First-principles data

Formula & Case & Functional & Remark & Result \\
\hline
non-crystalline In–Ga–Zn oxide with [In]:[Ga]:[Zn] = 4:2:3 & Ga atom (bonded to 4 O; to 5 O without the defect; 2.11 Å from the defect) at an O vacancy (charge +2; the missing O was bonded to 2 In, 1 Ga and 1 Zn; nearest metals Ga at 2.1 Å, In at 2.4 Å, In at 2.5 Å, Zn at 2.7 Å and In at 3.0 Å) & r2SCAN & not checked against measurements; a learned potential made the glass; without the cell's charged background, about 0.2 eV higher per unit of positive charge; with the core hole its sign may differ & ΔE$_{B}$(Ga 1s, initial state) with respect to the pristine-film Ga average 0.41 eV; initial-state ΔBE(Ga 1s) vs. the same atom without the defect 0.46 eV \\
dissociation step SiBr$_{2}$N(CH$_{3}$)$_{2}$(a) → N(CH$_{3}$)$_{2}$(a) + SiBr$_{2}$(a) on the Si-terminated C49-TiSi$_{2}$(021) slab (bulk cell with a < c < b) & - & RPBE//rev-vdW-DF2 & not checked against measurements & reaction energy for separately adsorbed reactants and products -0.34 eV \\
hydrogen interstitial defect in amorphous In-Ga-Zn oxide of metal composition In:Ga:Zn = 1:3:6 & 154-atom sample no. 4 & HSE06 (relaxed in HSE06) + transition-state theory with r2SCAN prefactors & a learned potential made the glass; the activation energy is too high, to judge by measurements & trap-limited defect diffusivity at 100 °C as log10(D in cm²/s), E$_{F}$ at the CBM, trapping in charge state -1 -19.6; trap-limited defect diffusivity at 200 °C as log10(D in cm²/s), E$_{F}$ at the CBM, trapping in charge state -1 -15.5; trap-limited defect diffusivity at 300 °C as log10(D in cm²/s), E$_{F}$ at the CBM, trapping in charge state -1 -12.8; trap-limited defect diffusivity at 400 °C as log10(D in cm²/s), E$_{F}$ at the CBM, trapping in charge state -1 -10.9 \\
free-standing fluorite-type CeO$_{2}$ (Fm-3m) nanosheet with (100) faces and 6 cation layers & with 3 H2O taken up on each face per 29 Å² cell & r2SCAN+rVV10 & not checked against measurements; some molecules are loosely bound and turn easily; sensitive to the arrangement of H & avg. bond length of OH bound to 2 cations (lower-E$_{vac}$ face) 2.37 Å; average Bader charge q(OH) at sites with 2 nearest-neighbour cations on the face of lower vacuum level -0.62 e; mean Bader charge of H2O bound to no cations (at the face with the lower vacuum level) -0.02 e \\
monoclinic Ga$_{2}$O$_{3}$ & C$_\text{O}$-Vac$_\text{O}$ complex, charge +1, spin 1/2, on the O site with 3 Ga at a mean 1.91 Å and the O site with 4 Ga at a mean 2.01 Å, about Cs symmetry, nucleus: Ga with 4 O at 1.84 to 1.88 Å, 3.17 Å from the atom with the most spin & r2SCAN on HSE06 geometries & this charge is never the stable one & ⁶⁹Ga quadrupole coupling constant 19.7 MHz; net unpaired spin inside the atomic Voronoi polyhedron 0.002 electrons \\
gaseous MoF5(OH) & name: pentafluoro(hydroxo)molybdenum & ωB97X-D3(BJ) & - & energy of zero-point vibrations 0.698 eV; harmonic wavenumber of the lowest-frequency vibration 107 cm-1; largest harmonic wavenumber 3882 cm-1 \\
solid Cr(C8H10)(CO)3 (C8H10 has SMILES Cc1cccc(C)c1) & molecular crystal, space group P21/m, 2 formula units per primitive cell & rev-vdW-DF2 & this method missed its lab check on differences between like compounds; melting and decomposition are ignored; this method overstates metal-organics' vapor pressures, on average over tenfold; this functional's sublimation energies depend on the pseudopotentials & log₁₀[p$_{vap}$(25 °C)/Pa] -1.7; log₁₀[p$_{vap}$(50 °C)/Pa] -0.3; log₁₀[p$_{vap}$(100 °C)/Pa] 1.8; log₁₀[p$_{vap}$(150 °C)/Pa] 3.4; sublimation temperature T$_{sub}$ at a vapour pressure of 1 mmHg 382 K \\
H-covered Si(110) surface, apart from the reacting sites & reaction SiHCl3(g) → SiHCl2* + Cl* (dissociative adsorption; SiHCl2 goes to the Ge atom and Cl to the Si atom) at two bonded surface atoms (bare Si and bare Ge), 1.25 nm² cell & transition-state theory on HSE06-D3(BJ)//r2SCAN+rVV10 & r2SCAN+rVV10 missed its lab check on barriers & common logarithm of the rate constant in s⁻¹ for the adsorbed reactant to cross the barrier at 800 °C 10.3; common logarithm of the rate constant in s⁻¹ for the adsorbed reactant to cross the barrier at 1000 °C 10.5 \\
gas-phase reaction RuF₃Cl⁻ → RuF₃⁻ + Cl & - & ωB97M-V//ωB97X-D3(BJ) & not checked against measurements & E$_{diss}$ at 0 K 3.89 eV \\
ordinary bond between two As atoms in the near-interface region of Al$_{2}$O$_{3}$ on (001)-oriented, As-terminated GaAs & 1.0 Å into the GaAs from interface 1, the upper As-terminated (001) face of GaAs against Al2O3, total charge 0, reaction: As-As + H2 → As-H + H-As & RPBE & one path at one site in one model; not checked against measurements & forward barrier height 1.33 eV; back-reaction barrier, E$_{b}$,rev 0.79 eV; reaction energy ΔE$_{r}$ (E$_{FS}$ − E$_{IS}$) 0.54 eV \\
freestanding (011)-oriented ZrO$_{2}$ thin film 8 cation layers thick, cut from the ferroelectric orthorhombic Pca2_1 phase & polar axis c, with 1 × (NH2⁻ added on the positive face and H⁺ added on the negative face) per 38 Å² cell & r2SCAN+rVV10 & not checked against measurements & eff. coordination no., cation layer 1 from the positive-polarization side 5.6; eff. coordination no., cation layer 2 from the positive-polarization side 6.5; eff. coordination no., cation layer 3 from the positive-polarization side 6.8; eff. coordination no., cation layer 4 from the positive-polarization side 6.7; eff. coordination no., cation layer 5 from the positive-polarization side 6.7; eff. coordination no., cation layer 6 from the positive-polarization side 6.7 \\
[Ta(C$_{4}$H$_{5}$NO$_{4}$)(OH)$_{3}$] in water & distorted octahedral, singlet, ligand bound by 1 amine N and 2 carboxyl O; ligand, in any protonation state: iminodiacetate & ωB97M-V/SMD//B3LYP-D4 with no outer waters & - & lowest Ta–O(carboxyl) Wiberg bond index 0.52; maximum bond order (Wiberg) between Ta and a coordinated carboxyl O 0.55; Ta–N(amine) Wiberg bond index 0.35; smallest Ta–O(hydroxide) Wiberg bond index (WBI) 0.95; max Wiberg BO for Ta–hydroxo bonds 1.02 \\
gaseous Ti(OMe)4 & name: tetramethoxotitanium & ωB97X-D3(BJ) & - & distance from the titanium centre to a ligand oxygen atom 1.796 Å; narrowest O–Ti–O angle 108 degrees; largest O–Ti–O bond angle 111 degrees \\
wet chemical oxidation of the Ge-Si bond in SiGe (cluster model GeH(OH)$_{2}$-SiH$_{3}$) by aqueous H$_{2}$O$_{2}$ & 3 further explicit waters, etchant at 1 mol/L, multistep oxidation & PBE0-D3(BJ)/SMD//B3LYP-D4 & this method missed its lab check; in ωB97M-V/SMD it lies below a neighboring minimum, so is no barrier from that side & ΔG(separated reactants → TS1) for Si-O formation with 2 H transfers at 25 °C 68.2 kJ mol⁻¹ \\
Si-terminated Mo$_{5}$Si$_{3}$(110) with an adlayer of SiH$_{3}$ & 1.01 nm² cell & RPBE//rev-vdW-DF2 & not checked against measurements & average formation energy per adsorbate with respect to SiH$_{4}$ and H$_{2}$ gases, 8.0 adsorbates/nm² 0.11 eV; average formation energy per adsorbate with respect to SiH$_{4}$ and H$_{2}$ gases, 9.0 adsorbates/nm² 0.29 eV \\
gas-phase dissociative ionization e⁻ + HNiPr2 → NHiPr + iPr⁺ + 2 e⁻ & parent molecule: diisopropylamine & B2GP-PLYP-D3(BJ)//ωB97X-D3(BJ) & this method's mean absolute error is over its lab check's limit & 0 K thermochemical threshold energy 10.66 eV \\